Task: estimate the PET-OMAD-S+D3(BJ) (machine-learned potential) result for CdHgSe2 in P3m1 (sheared by +1.5% between the [1-100] and [0001] axes).
Answer: energy relative to the unstrained cell 0.200 meV/atom and shear stress 0.155 GPa

Task: estimate the PW91 result for C15 Ir2Sr (ε_biax = -1% in the (001) plane).
Answer: volume 19.3 Å³ per atom

Task: estimate the PET-OMat-S (machine-learned potential) result for C3Sn5 in P-43m.
Answer: volume 21.0 Å³ per atom

Task: estimate the SevenNet-l3i5 (machine-learned potential) result for In2Ga3AlSb6 in Cm.
Answer: volume 32.2 Å³ per atom

Q: What does optB88-vdW give for GeSi5W3 in Cm (sheared by +4.5% between the [001] and [010] axes) (remark: doubtful)?
A: The density of states within about 0.2 eV of the Fermi level is 0.118 states/eV per atom.

Task: estimate the MACE-MPA-0 (machine-learned potential) result for Co2MnP2W in Pmn2_1 (ε_biax = +3% in the (100) plane).
Answer: volume 11.9 Å³ per atom

Task: estimate the GGA-PBEsol result for CuH2NaS2 in C2.
Answer: hole mass (harmonic mean over directions) 1.661 m_e

Q: What does PBE+D3(BJ) give for Cd2MgO4Sn in Amm2 ([010] axis strained uniaxially by +1%)?
A: The hole mass (harmonic mean over directions) is 0.691 m_e, the energy relative to the unstrained cell is -0.010 meV/atom and the uniaxial stress, positive in tension is 0.589 GPa.

Q: What does DFT-LDA give for Hg6S2Se3Te in P3m1?
A: The energy of formation is -0.18 eV per atom.

Q: What does SevenNet-0 (machine-learned potential) give for MoN (molybdenum mononitride) in P6_3/mmc?
A: The energy relative to the P63mc structure is 38.93 meV/atom.

Task: estimate the HSEsol result for Ti3N2O3 in Cm (+1% biaxial strain in the (010) plane).
Answer: theoretical band gap 2.69 eV

Task: estimate the GGA-PBE result for CdS3Zn2 in Cmc2_1.
Answer: volume 22.0 Å³ per atom

Task: estimate the GGA-PBE result for TaNb6Co6C8 in P6/m.
Answer: lattice constant a 9.553 Å and lattice constant c 3.010 Å

Q: What does TPSS give for O6PbSrTa2 in P4/mmm?
A: The volume is 13.4 Å³ per atom.

Q: What does PET-OMat-S (machine-learned potential) give for LuFe4P12 in Im-3 (remark: without LO-TO splitting)?
A: The top optical phonon is 404 cm⁻¹.

Task: estimate the RPBE result for Br5Na2Rb3 in I4/mmm (ε_biax = +4.5% in the (001) plane, all other strains zero).
Answer: hole mass (harmonic mean over directions) 2.485 m_e, energy relative to the unstrained cell 13.27 meV/atom and mean in-plane stress, positive in tension 1.004 GPa

Task: estimate the rigid-ion Morse (force field) result for Mg2Ge3O8 in P63mc.
Answer: shear modulus (Hill average) 67.45 GPa, Young's modulus (Hill average) 178.4 GPa, elastic constant C11 359.0 GPa, elastic constant C12 136.1 GPa, elastic constant C13 96.34 GPa and elastic constant C33 205.4 GPa

Measurements on YI3 (trigonal, R-3) find a density of 4.62 g/cm³.
Task: estimate the PBE+D3(BJ) result for YI3 (yttrium iodide) in C2/m.
Answer: density 4.678 g/cm³, mean distance to the nearest neighbour 3.017 Å, lattice constant a 7.442 Å, lattice constant b 12.88 Å, lattice constant c 7.385 Å and β of the conventional cell 109.6 °

Q: What does PBE+D3(BJ) give for rhombohedral aluminum carbide ([0001] axis strained uniaxially by +3%)?
A: The energy relative to the unstrained cell is 11.37 meV/atom and the uniaxial stress, positive in tension is 10.07 GPa.

Task: estimate the r²SCAN result for W2MoCrN4 in P-3m1 (-1% uniaxial strain along [0001]) (remark: doubtful).
Answer: lattice constant a 2.841 Å, lattice constant c 10.98 Å, density 12.37 g/cm³, mean distance to the nearest neighbour 2.122 Å, shortest distance from N to its first shell of neighbours 2.086 Å and longest distance from N to its first shell of neighbours 2.224 Å

Task: estimate the GGA-PBEsol result for L21 MnNi2Si.
Answer: net moment 0.93 μB per atom

Task: estimate the GFN1-xTB (tight binding) result for SnSi5 in Imm2.
Answer: shear modulus (Hill average) 39.69 GPa, Young's modulus (Hill average) 102.9 GPa, Poisson's ratio (Hill average) 0.297, Vickers hardness (empirical estimate) 5.993 GPa, longitudinal speed of sound in a polycrystal 6.672 km/s and transverse speed of sound in a polycrystal 3.588 km/s

Task: estimate the r²SCAN result for GeSi in C2/c (pressurized to 1.5 GPa).
Answer: volume 21.0 Å³ per atom

Q: What does GFN1-xTB (tight binding) give for AsGa3In2N4 in P1 (uniaxially strained by +2.4% along [001], zero transverse strain)?
A: The energy relative to the unstrained cell is 3.887 meV/atom and the uniaxial stress, positive in tension is 3.228 GPa.